Simulation summary

Compound & Symmetry & Theory & Result \\
\hline
triclinic Li6Pu2O7 & P-1, No. 2 & r²SCAN & shortest Li–O distance 1.89 angstrom; shortest Pu–O distance 2.13 angstrom \\
Fe4CoPt3 & I4/mmm & r²SCAN & DOS at the Fermi level 0.85 per eV per atom \\
cubic MnCr2Te4 & Fd-3m, No. 227 & r2SCAN+rVV10 & shortest Mn–Te distance 2.68 angstrom; shortest Cr–Te distance 2.75 angstrom \\
PaSc3Ru3 & R3m & r²SCAN & E_form -0.61 eV atom⁻¹ \\
orthorhombic PdCuAuGa & Pmmm, No. 47 & r²SCAN & average atomic basin volume of palladium from Bader analysis 16.2 Å^3; average atomic basin volume of copper from Bader analysis 11.3 Å^3; average atomic basin volume of gold from Bader analysis 18.6 Å^3; average atomic basin volume of gallium from Bader analysis 12.1 Å^3 \\
cubic Sc3GaN & Pm-3m, No. 221 & r²SCAN & imaginary dielectric function ε2 (interband only) at 0.5 eV 0.00; imaginary dielectric function ε2 (interband only) at 0.75 eV 0.00; imaginary dielectric function ε2 (interband only) at 1 eV 0.06; imaginary dielectric function ε2 (interband only) at 1.25 eV 7.2; imaginary dielectric function ε2 (interband only) at 1.5 eV 17; imaginary dielectric function ε2 (interband only) at 2 eV 23 \\
trigonal HfNb3Cr8 & P3m1, No. 156 & r²SCAN & partial DOS of Hf 5d states at EF per eV and Hf atom 0.23; partial DOS of Nb 4d states at EF per eV and Nb atom 0.40; partial DOS of Cr 3d states at EF per eV and Cr atom 0.63 \\
tetragonal Zr5HgIn4 & P4/mmm, No. 123 & r²SCAN & atomic volume 21.8 Å³ per atom \\
hexagonal LiBa3RuIrO9 & P63mc, No. 186 & r²SCAN & E_form -2.10 eV atom⁻¹ \\
monoclinic MoOCl3 & P21/c, No. 14 & r2SCAN+U+rVV10 & c-axis electron effective mass 7.6 m₀ \\
rhombohedral Zr3VCo8 & R3m, No. 160 & r²SCAN & atomic volume 13.5 Å³ per atom \\
cubic RbAsCl6 & F-43m, No. 216 & HSE & calculated energy band gap 1.85 eV \\